K₂NaNbSe₄ in I-42m
functional: TASK
mh* (harmonic average over directions): 1.059 m₀

Ir₈Pt(101) slab in I4/mmm, 13.9 Å film
functional: MS-B86bl
E_vac − EF: 5.2 eV

LaY₃Pd₁₂ in P4/mmm
functional: r2SCAN
DOS near EF (about ±0.4 eV): 0.423 states/eV per atom

MoCo₈ in I4/mmm
functional: MACE-MPA-0 (machine-learned potential)
volume per atom: 11 Å3/atom

CdZn7S6Te2 in P3m1
functional: PBEsol
ΔEf: -0.6 eV/atom

Na₃HgF₆ in R3, indium on the mercury site, 1 in 4
functional: r2SCAN
remark: doubtful: the average over energy may be far from the value at the Fermi level itself, and can even change the other way
DOS near EF (about ±0.4 eV): 0.415 states/eV per atom

MnSnSb2O8 in Cmmm
functional: HSE06
remark: not the ground state; doubtful: it includes the strain energy of another functional's geometry
ΔEf: -1.6 eV/atom

TiV₂Si₆ in C222
functional: SevenNet-l3i5 (machine-learned potential)
bulk modulus: 162 GPa

TaCoCuAl in F-43m
functional: PBEsol
volume per atom: 13 Å3/atom

Heusler NbCo₂Al(110) slab in Fm-3m, 4.2 Å film
functional: HSE12s
DOS near EF (about ±0.2 eV): 0.271 states/eV per atom
spin polarisation of the electronic states near the Fermi level: -43.93 %
maximum spin magnetic moment on a single atom: 1.782 μ_B

CoCu in R-3m, (10-11) surface, 8.5 Å film
functional: r2SCAN
γ_surf: 2.2 J/m²

Ag₃Cu₄ in Fmmm
functional: EAM (force field)
volume per atom: 15 Å3/atom

HfZr₄MoN₆ in Pm, neutral molybdenum-on-zirconium antisite defect (site 2 of 4), 24-atom cell, from the pure elements
functional: r2SCAN+SOC
remark: doubtful: it includes the strain energy of another functional's geometry
energy of formation: 3.5 eV

Zr2Ti2CrN5 in I4mm, (110) surface, 8.7 Å film
functional: AM05
remark: not the ground state
net spin moment: 0.3 μ_B/atom

Ge₉Si₂C in P3m1
functional: HISS
DOS near EF (about ±0.4 eV): 0.042 states/eV per atom

Zn₃STe₂ in P6₃mc, neutral sulfur-on-tellurium antisite defect (site 1 of 2), 36-atom cell
functional: PBEsol
calculated largest energy gap near the Fermi level: 0.332 eV
calculated HOMO-LUMO gap: 0.332 eV

MnRhTe in F-43m
functional: r2SCAN+SOC
calculated Eg: 0.0 eV

Y₃Sb₂Se(11-20) slab in P-3m1, 4.2 Å film
functional: PBEsol
DOS near EF (about ±0.2 eV): 0.517 states/eV per atom

VRuCoGa in F-43m
functional: PBEsol+DMFT
maximum long-time d-shell magnetic moment in the paramagnetic phase: 0.611 μ_B
largest instantaneous d-shell moment m_inst: 1.800 μ_B
quasi-particle mass in units of the bare band mass: 1.745

Ba₃Au₄Cu₂ in C2/m, lithium on the copper site, 1 in 6
functional: HSE06
ΔE_sub: -0.2 eV

MoRu₅ in P-6m2, tungsten on the molybdenum site, 16.7% W
functional: r2SCAN
remark: doubtful: differences from other cells or methods may come from unequal k-meshes, smearings or other settings
length of lattice vector a: 2.722 Å
cell length c: 25.93 Å

TiNi₂Si₂ in I4/mmm, neutral nickel vacancy, 25-atom cell, from the pure elements
functional: r2SCAN+rVV10
remark: doubtful: it includes the strain energy of another functional's geometry
energy of formation: 1.3 eV

Ca₅Ag₃ in Fmmm, neutral calcium-on-silver antisite defect (9-fold site), 32-atom cell
functional: r2SCAN-L
DOS near EF (about ±0.4 eV): 0.762 states/eV per atom

SnGe₂Si₉ in Cm
functional: TASK
calculated largest energy gap near the Fermi level: 0.751 eV
calculated HOMO-LUMO gap: 0.751 eV

CdSeO₄(100) slab in Pmn2₁, 13.1 Å film
functional: LDA
ionization potential: 8.2 eV

Ga₂AsSb in P2₁, neutral antimony vacancy, 32-atom cell, from the pure elements
functional: PBEsol
energy of formation: 0.7 eV

Y3CBi in P63/mmc
functional: PBEsol
remark: without LO-TO splitting
ω_max(Γ): 622 cm⁻¹

Nb₂IrPdSi₂(010) slab in Pmc2₁, 14.6 Å film
functional: LDA
remark: doubtful: it includes the strain energy of another functional's geometry
γ_surf: 3.2 J/m²

Ti₂Al₂Hf₂C₅ in R-3m, boron on the carbon site (5-fold site), 1 in 15
functional: r2SCAN
ΔE_sub: 1.8 eV

MgZnGe₂P₄ in I-4
functional: r2SCAN
bulk modulus: 78 GPa

MnFe3PtNi3 in P4mm
functional: r2SCAN
volume per atom: 12 Å3/atom

Au6Ag2Zn3 in C2/m, (100) surface, 9.2 Å film
functional: PBEsol
γ_surf: 1.2 J/m²